gaseous Ti(tBu)(OMe)3 (name: (tert-butyl)trimethoxotitanium) was studied in ωB97M-V//ωB97X-D3(BJ), where its Ti 3d component of the MO hosting the attached electron after geometry relaxation of the anion equals 84 %, its O 2p component of the MO hosting the attached electron after geometry relaxation of the anion equals 5 %, its proportion of the additional electron's orbital in the relaxed negative ion not described by the free atoms' occupied shells equals 7 % and its RMS radius of the excess-electron orbital in the relaxed anion equals 1.2 Å.

gaseous Ti(OMe)4(NHMe2) (name: (dimethylamine)tetramethoxotitanium) was studied in ωB97M-V//ωB97X-D3(BJ), where its Ti 3d component of the MO hosting the attached electron after geometry relaxation of the anion equals 85 %, its O 2p component of the MO hosting the attached electron after geometry relaxation of the anion equals 6 %, its proportion of the additional electron's orbital in the relaxed negative ion not described by the free atoms' occupied shells equals 5 % and its RMS radius of the excess-electron orbital in the relaxed anion equals 1.2 Å.